Computed values

Q: What does DFT-LDA give for perovskite SrTiO3 with 1 Ti replaced by Zr in a supercell of 4 formula units (single-domain (110) thin film, -2% in-plane biaxial strain, P1 structure, pseudocubic notation with a ≤ b, 0 K, strain held fixed) (remark: the same calculation in r2SCAN+rVV10 missed its lab check; for one orientation of the dopants; seems to include a switch that may be irreversible; the cell is polar, so this may be a frozen ferroelectric's response; r2SCAN+rVV10 missed a lab check of how strain shifts anatase's soft mode; omits the quantum motion that keeps real SrTiO3 non-polar)?
A: The induced out-of-plane polarisation at a field of 1 MV/cm, in the softer sense is 28.59 μC/cm² and the energy stored per unit volume at a through-thickness field of 1 MV/cm of the softer polarity is 3.00 J/cm³.

Q: What does B2GP-PLYP-D3(BJ)//ωB97X-D3(BJ) give for the gas-phase dissociative electron attachment e⁻ + Nb(NtBu)(NEt2)3 → Nb(NtBu)(NEt2)2 + NEt2⁻ (remark: not checked against measurements)?
A: The thermochemical onset at 0 K is 3.09 eV.

Q: What does r²SCAN+rVV10 give for CF2 adsorbed on fluorinated rutile TiO2(110) with 5.2 terminal and 5.2 bridging F per nm² (coverage 0.87 per nm², reacted: CF4 (with F2 from the surface, unbound)) (remark: not checked against measurements; electrons probably enter the slab's conduction band, so it's sensitive to the cell and method; depends on the slab's thickness; the surface is metastable, as it has a lower form; other products may be lower)?
A: The reactive adsorption energy relative to the gas-phase molecule (negative = exothermic) is -1.54 eV.

Q: What does r²SCAN-D4//PBE0-D3(BJ) give for the gas-phase reaction Al(CH3CH(CH3)O)(C2H5)2 → AlH(CH3CH(CH3)O)(C2H5) + C2H4 (remark: the same calculation in ωB97M-V missed its lab check)?
A: The enthalpy of reaction at 298 K is 126.8 kJ/mol.

Q: What does rev-vdW-DF2 give for a 4-layer stack of InSe in AbbA CaaC AbbA BccB stacking (sites labeled bottom to top, uppercase for anions and lowercase for cations) (remark: not checked against measurements)?
A: The ⟨φ⟩_2 − ⟨φ⟩_1 (layer averages of the electrostatic potential at the atoms, numbered from the lowest layer) is 31.9 mV, the ⟨φ⟩_3 − ⟨φ⟩_2 (layer averages of the electrostatic potential at the atoms, numbered from the lowest layer) is -9.3 mV and the ⟨φ⟩_4 − ⟨φ⟩_3 (layer averages of the electrostatic potential at the atoms, numbered from the lowest layer) is -29.1 mV.

Q: What does LAK ΔSCF on r²SCAN geometries give for a metal with a share of the trapped electrons at interstitial H (charge -1; with two electrons trapped on metals) in amorphous indium-zinc oxide (1:3 In:Zn) (remark: not checked against measurements; a learned potential made the glass; most sites may ionize in a larger cell; some sites include a lasting rearrangement of the glass; most sites are probably less stable than at charge +1)?
A: The 1σ of the In 3d CLS (N = 14 sites with In as that atom) is 0.20 eV and the 1σ of the Zn 2p CLS (N = 9 sites with Zn as that atom) is 0.29 eV.

Task: estimate the HSE06 on r²SCAN geometries result for Ge (Fd-3m) doped with 1.85 at.% substitutional Te (8.1×10²⁰ cm⁻³) (periodic charge-neutral doping, pristine r2SCAN lattice constants, SOC not included, using the L-valley conduction band edge) (remark: not checked against measurements).
Answer: height of the zone-center valley above the bottom of the conduction band in the pure host -0.035 eV, Γ-valley energy relative to the conduction band edge (doped minus undoped) 0.170 eV, undoped-host conduction valley offset from the CBM at 0.81 along Γ→X 0.318 eV and doped-minus-undoped energy of the conduction valley at fraction 0.81 along Γ–X, each referenced to its own band edge 0.082 eV

Task: estimate the r2SCAN meta-GGA result for an excess fluorine atom in a-Ti35Si22N43 (in one cell, at the highest saddle of the easiest endless path, with nearby atoms Si 1.76, Ti 1.98, N 2.30 Å away, without zero-point energy) (remark: not checked against measurements; the glass itself settled at a site, which makes this unsure; for H in metallic glasses such barriers are mostly above the measured ones; a learned potential made the glass).
Answer: diffusion activation energy 2.23 eV

Q: What does harmonic transition-state theory on r²SCAN+rVV10//rev-vdW-DF2 give for the reaction H2* → 2 H* on Ru(0001) precovered with 1.3 dmpd per nm² (1.59 nm² cell, dmpd: 2,4-dimethylpentadienyl) (remark: the same calculation in rev-vdW-DF2 missed its lab check on clean surfaces' barriers)?
A: The decadic logarithm of the forward rate coefficient in s⁻¹ at 200 °C is 12.5, the decadic logarithm of the forward rate coefficient in s⁻¹ at 300 °C is 12.6, the decadic logarithm of the forward rate coefficient in s⁻¹ at 400 °C is 12.7, the base-10 logarithm of the per-site reverse rate constant in s⁻¹ at 300 °C and unit coverages is 7.6 and the log10 γ (reaction probability per gas-phase collision with the surface, no blocking by the layer, 300 °C) is 0.0.

Q: What does ωB97M-V//r²SCAN+rVV10 give for MeSO3H adsorbed on hydroxylated monoclinic ZrO2(-111), with 4.5 bridging OH per nm² (coverage 0.75 per nm², intact) (remark: not checked against measurements; at best metastable, as a reacted form is lower in r2SCAN+rVV10; a bond of the surface opens)?
A: The adsorption energy (negative if bound) is -1.24 eV.

Task: estimate the r²SCAN+rVV10//rev-vdW-DF2 result for the reaction SiH2F2* → SiH2F* + F* on Ru/Si-terminated CsCl-type RuSi(110) (remark: the same calculation in rev-vdW-DF2 missed its lab check; it probably has a faster way to split).
Answer: E_a from the adsorbed reactant 1.32 eV and apparent activation energy relative to the gas-phase reactant -0.56 eV

Task: estimate the ωB97M-V//ωB97X-D3(BJ) result for the gas-phase dissociation IrCp(SMe2)⁻ → Ir(SMe2) + Cp⁻ (remark: not checked against measurements).
Answer: dissociation energy at 0 K 2.26 eV

Q: What does LAK on r²SCAN geometries give for Al-substituted R3m InGaZnO4 (Ga-site fraction 4%, dopant density 4.9×10²⁰ cm⁻³) (crystalline, Ga and Zn in distinct layers, ordered neutral dopants, lattice constants fixed at pristine r2SCAN values, SOC neglected) (remark: not checked against measurements)?
A: The cell volume times rms matrix element of the dopant potential between conduction states separated by 0.50 Å⁻¹ and lying 0.80 eV from the band edge is 35 eV Å³.

Q: What does r²SCAN+rVV10 on rescaled rev-vdW-DF2 geometries give for substitutional Br on the Ti site 4.5 Å below the Si-terminated C49-TiSi2(021) surface (axes a < c < b, Br relaxes off the site) (remark: the same calculation in rev-vdW-DF2 missed its lab check on pure metals; the real surface would probably be partly covered by its own adatoms; metastable, as a structure with a displaced host atom lies over 1 eV lower)?
A: The formation energy of substitutional Br on the Ti site relative to HBr(g) − 1/2 H2(g) and Ti(s) is 7.11 eV.

Task: estimate the r²SCAN+rVV10 result for TiCl4 on the bare surface of amorphous InGaZnO4 (undissociated, 0.86 molecules/nm²) (remark: not checked against measurements; one small patch, and a learned potential made the glass).
Answer: adsorption energy (negative if bound) -3.18 eV

Q: What does ωB97M-V/SMD//B3LYP-D4 give for the aqueous cleavage of the B-N bond of B(NH2)(OH)-NHB(NH2)2 (a cluster model of boron nitride) by acid hydrolysis with H3O⁺ (3 additional explicit water molecules, 1 M etchant, associative mechanism) (remark: this method missed its lab check; probably overstates the barrier, as another protonated group would leave first)?
A: The free energy of activation ΔG_act (25 °C, max. rise from reactants or any prior minimum) is 45.8 kJ/mol and the decadic logarithm of the Eyring–Polanyi rate per bond in s⁻¹ at 25 °C with etchant at 1 mol dm⁻³ is 4.8.

Q: What does a collision-limit estimate on ωB97M(2)//PBE0-D3(BJ) give for the gas-phase reaction TaCl4(OtBu) → TaCl4 + OtBu (remark: not checked against measurements)?
A: The log₁₀ of the upper-bound high-pressure-limit rate coefficient in s⁻¹ at 200 °C is -26.5, the log₁₀ of the upper-bound high-pressure-limit rate coefficient in s⁻¹ at 300 °C is -18.5 and the log₁₀ of the upper-bound high-pressure-limit rate coefficient in s⁻¹ at 400 °C is -12.8.

Q: What does HSE06 on r²SCAN geometries give for a Ga atom (neighbours O at 1.84, 1.89, 1.93, 2.03 and 2.07 Å; nearest metal Ga at 2.91 Å; 5.22 Å from the defect) at an O vacancy (charge +1; the missing O was bonded to 3 Ga; nearest metals Ga at 1.9 Å, Ga at 2.2 Å, Ga at 2.6 Å, Ga at 2.7 Å and Ga at 2.9 Å) in amorphous Ga2O3 (remark: a learned potential made the glass; this form is never the stable one in HSE06)?
A: The integrated s spin density within the atom's PAW sphere is 0.002 electrons, the p component of the local spin magnetization in the PAW sphere is 0.001 electrons and the spin-up minus spin-down d occupation in the atom's PAW sphere is 0.001 electrons.

Q: What does rev-vdW-DF2 give for 4L WS2 (AbA-CaC-BcB-CbC) (sites labeled bottom to top, uppercase for anions and lowercase for cations) (remark: not checked against measurements)?
A: The van der Waals gap between the facing atomic planes of layers 1 and 2 from the bottom is 3.051 Å, the van der Waals gap between the facing atomic planes of layers 2 and 3 from the bottom is 3.050 Å and the van der Waals gap between the facing atomic planes of layers 3 and 4 from the bottom is 3.057 Å.

Q: What does RPBE//r²SCAN+rVV10 give for the etch reaction GaF3(s) + PMe3(g) → GaF3(PMe3)(g) of GaF3(s) (space group R-3c) (remark: only r2SCAN+rVV10 has a lab check's verdict)?
A: The energy change of the overall reaction per etched atom is -0.25 eV.

Task: estimate the LAK on r²SCAN geometries result for an O atom (bonded to 3 In; 2.89 Å from the defect) at an O vacancy holding two H (charge 0; as two H on metals; the missing O was bonded to 2 In, 1 Ga and 1 Zn; nearest metals Ga at 2.2 Å, Zn at 2.2 Å, In at 2.2 Å, In at 2.3 Å and In at 3.6 Å) in amorphous indium gallium zinc oxide with an atomic ratio of In:Ga:Zn = 10:1:1 (remark: such values missed their lab check; a learned potential made the glass).
Answer: C_Q(¹⁷O) 3.07 MHz

Q: What does binary-encounter-Bethe (BEB) theory on Hartree-Fock orbitals with an ωB97M-V threshold give for gaseous MeCHO (name: acetaldehyde)?
A: The maximum total electron-impact ionization cross section is 6.17 Å².

Q: What does ωB97M-V/SMD//B3LYP-D4 give for the first transition state in the aqueous cleavage of the Si-Si bond of Si(SiH3)(OH)2-SiH3 (a cluster model of silicon) by water (helped by NH3) (3 further explicit waters, etchant at 1 mol/L, associative path; at this point: Si-O forms and H transfer)?
A: The WBI of the Si–Si bond to the leaving group is 0.92, the q_IAO(central Si) is 1.06 e, the net atomic charge of the leaving Si from IAO population analysis is 0.32 e and the Wiberg bond index (WBI) for the incipient Si–O bond is 0.31.

Q: What does r2SCAN meta-GGA give for Ti substituting for Al at the Σ3 (112)[1-10] symmetric tilt grain boundary in CsCl-type RuAl (substituting for Al 1.4 Å from the boundary plane, one solute atom per 0.87 nm²) (remark: not checked against measurements; the host has moments that may be an artifact)?
A: The impurity segregation energy with respect to a substitutional lattice site in bulk RuAl (negative if bound) is 0.15 eV.

Task: estimate the r²SCAN+rVV10 result for monoclinic (P21/c) ZrO2 with Gd on 6.25% of the cation sites and compensating vacancies on 1.56% of the O sites (clamped to the polar phase's (001) plane at +2% biaxial strain, in its own lowest orientation, one quasi-random Zr30Gd2O63 cell).
Answer: Z*(Gd), mean 3.97 e, Z*(Zr), mean 5.27 e and Z*(O), mean -2.64 e

Q: What does PBEsol on HSE06 geometries give for Fe on the Si site in alpha-quartz SiO2 (space group P3_221, No. 154) (charge +1, spin 3/2, about C2 symmetry, nucleus: O with 2 Si at 1.60 to 1.63 Å, 4.22 Å from the atom with the most spin, mean of 2 alike, the higher in isotropic coupling's size of 2 such)?
A: The Fermi contact hyperfine coupling a_iso of ¹⁷O is 0.10 MHz, the anisotropic ¹⁷O hyperfine coupling constant b (A∥ = a + 2b) is 0.42 MHz, the nuclear quadrupole coupling constant of ¹⁷O is -5.15 MHz and the N↑ − N↓ in the atom's Voronoi cell is -0.005 electrons.

Task: estimate the DFT-LDA result for a bilayer of WSSe (S-W-Se from the bottom) midway between AbA BcB and AbA CaC stacking (sites labeled bottom to top, uppercase for anions and lowercase for cations) (remark: not checked against measurements).
Answer: total energy referenced to the AbA BcB-stacked structure 22.77 meV per unit cell, van der Waals gap (distance between facing atomic planes) 3.148 Å and dipole potential step (upper vacuum relative to lower vacuum) 1308.1 mV

Q: What does transition-state theory on HSE06-D3(BJ)//r²SCAN+rVV10 with a CCSD(T) cluster correction give for the etch step (*Si)GeF3 + HF(g) → *SiH + GeF4(g) (HF breaking the last Ge-Si back bond) on Si(111) with a monolayer of H (one on each outermost Si atom) (A_cell = 1.15 nm²) (remark: r2SCAN+rVV10 missed its lab check on barriers; a lower path may exist)?
A: The log10 of the reaction rate per free site in s⁻¹ from the gas phase at 1 Torr and 25 °C is -32.5, the log10 of the reaction rate per free site in s⁻¹ from the gas phase at 1 Torr and 250 °C is -17.4, the log10 of the reaction rate per free site in s⁻¹ from the gas phase at 1 Torr and 600 °C is -9.2, the decadic logarithm of the barrier-crossing rate constant in s⁻¹ from the adsorbed state at 25 °C is -27.4 and the decadic logarithm of the barrier-crossing rate constant in s⁻¹ from the adsorbed state at 250 °C is -10.6.

Task: estimate the r²SCAN+rVV10 result for vacancy-compensated Ba-doped HfO2 (monoclinic, P21/c) with 3.12% Ba on cation sites and 1.56% vacancies on O sites (epitaxially strained to the (111) plane of the polar phase at +1% biaxial strain, in its own lowest-energy orientation, single Hf31BaO63 SQS) (remark: not checked against measurements).
Answer: smallest of the three pseudocubic lattice parameters 4.924 Å, intermediate pseudocubic lattice parameter 5.091 Å and pseudocubic long-axis length 5.288 Å

Task: estimate the r2SCAN meta-GGA result for a near-interfacial C atom occupying one Si site in a stack of SiO2 on the polar planes of 4H-SiC (z = 5.8 Å on the 4H-SiC side of interface 1 (Si-face (0001) 4H-SiC against SiO2), bonded to 4 C atoms) (remark: one site in one model; shallow levels aren't counted).
Answer: charge state stable throughout the bandgap of 4H-SiC 0.00 e

Q: What does r²SCAN+rVV10 give for a surface Al atom (bonded to 6 Ni and 2 Al, and to N of the adsorbate; 0.4 Å above the adsorbate-free surface's top heavy atom) beside intact adsorbed Sn(NMe2)4 on NiAl(110) (clean surface) (surface coverage 1.08 nm⁻²) (remark: partly dissociated, with a bond stretched by over 18%)?
A: The min. Al-Ni bond distance is 2.49 Å, the maximum Al–Ni bond length is 2.82 Å, the shortest Al–Al bond length is 2.86 Å, the maximum Al–Al bond length is 2.98 Å and the substrate–adsorbate bond distance d(Al–N) is 1.98 Å.

Task: estimate the LDA on r²SCAN geometries result for the coherent twin boundary on (111) in CdS (space group F-43m) (a rotation twin).
Answer: fault-induced potential step ΔV (electron potential energy), crossing towards the cation face 0.030 eV